DFT results

compound; space group; functional; remark; result
CaScAsO; Pmma; DFT-r2SCAN; elastically unstable; "elastic modulus c44 -10.5 GPa; elastic modulus c55 34.9 GPa; elastic modulus c66 45.8 GPa"
Hf₄C₂N; C2/m; DFT-r2SCAN; -; elastic modulus c46 -22.0 GPa
Fe₄RhIr; C2/m; DFT-r2SCAN; -; elastic modulus c46 2.5 GPa
KTi₂Cl₆; C2/m; r²SCAN+U+rVV10; -; elastic modulus c46 4.5 GPa
GdCu₂O₄; C2/c; DFT-r2SCAN; -; "elastic modulus c44 64.6 GPa; elastic modulus c55 68.6 GPa; elastic modulus c66 66.6 GPa; elastic modulus c15 -30.6 GPa; elastic modulus c25 -3.6 GPa; elastic modulus c35 21.2 GPa"
CuNiS₄; C2/c; r²SCAN+rVV10; -; "elastic modulus c44 4.3 GPa; elastic modulus c55 72.2 GPa; elastic modulus c66 14.8 GPa; elastic modulus c15 18.7 GPa; elastic modulus c25 4.5 GPa; elastic modulus c35 10.3 GPa"
C₁₂H₆MnN₂O₄; C2/c; r²SCAN+rVV10; -; elastic modulus c46 0.2 GPa
(NH4)2Zn2P6O18·8H2O; P-1; r²SCAN+rVV10; -; "elastic modulus c45 3.9 GPa; elastic modulus c46 0.6 GPa; elastic modulus c56 -1.8 GPa"
AgMgGaSe3; Cm; r²SCAN+rVV10; -; "elastic modulus c44 19.3 GPa; elastic modulus c55 16.9 GPa; elastic modulus c66 9.0 GPa; elastic modulus c15 -0.5 GPa; elastic modulus c25 -4.2 GPa; elastic modulus c35 7.7 GPa"
YMg₃Ni; P2₁/m; DFT-r2SCAN; -; elastic modulus c46 6.2 GPa
LaIrSi₃; I4mm; DFT-r2SCAN; -; "elastic modulus c11 226 GPa; elastic modulus c12 69.2 GPa; elastic modulus c13 85.1 GPa; elastic modulus c33 236 GPa; elastic modulus c44 73.3 GPa; elastic modulus c66 66.0 GPa"
La₅RuTe₄; I4/m; r²SCAN+rVV10; -; "elastic modulus c11 111 GPa; elastic modulus c12 34.5 GPa; elastic modulus c13 16.6 GPa; elastic modulus c33 119 GPa; elastic modulus c44 18.1 GPa; elastic modulus c66 30.2 GPa"